Calculated properties

We ran PET-OMAD-S (machine-learned potential) on ordered Sn$_{0.5}$Ge$_{0.5}$ in P2$_{1}$/m, No. 11 and found that its volume per atom is 28.5 Å^3/atom. We ran PBE on Cs$_{2}$H$_{6}$SnO$_{6}$ in R$\bar{3}$, No. 148 and found that its volume per atom is 13.6 Å^3/atom.